Computed values

When an ordered substitutional alloy with Mn occupying 1/16 of the Mo sites in Mo in Im-3m (charge-neutral Mo15Mn cell with Pm-3m symmetry, uniaxial tensile loading along [100], all other stress components relaxed to zero) is calculated with DFT-r2SCAN, the distance between the Mo-Mo neighbours that the load stretches most (at 12.5% tensile strain) is 3.593 Å, the distance between the Mo-Mo neighbours that the load stretches most (at 13.4% tensile strain) is 3.623 Å, the distance between the Mo-Mo neighbours that the load stretches most (at 15% tensile strain) is 3.683 Å and the distance between the Mo-Mo neighbours that the load stretches most (at 17.5% tensile strain) is 3.738 Å.